First-principles data

rhombohedral BaCaTe2S6 (space group No. 146), wavelength: 2090 by at 2090 nm, r²SCAN carried to HSE06's gap by Miller's rule => maximum phase-matched d_eff at 2090 nm 62.39 pm/V, phase-matched figure of merit d_eff²/n³ at 2090 nm 234.73 pm²/V², powder d_eff (λ = 2090 nm) 79.80 pm/V, maximum SHG coefficient d for parallel pump and harmonic polarizations at 2090 nm 103.32 pm/V
monoclinic Cs2PoSe3 (space group No. 8), wavelength: 2090 by at 2090 nm, r²SCAN carried to HSE06's gap by Miller's rule => maximum phase-matched d_eff at 2090 nm 8.27 pm/V, phase-matched figure of merit d_eff²/n³ at 2090 nm 6.92 pm²/V², powder d_eff (λ = 2090 nm) 54.20 pm/V, maximum SHG coefficient d for parallel pump and harmonic polarizations at 2090 nm 125.38 pm/V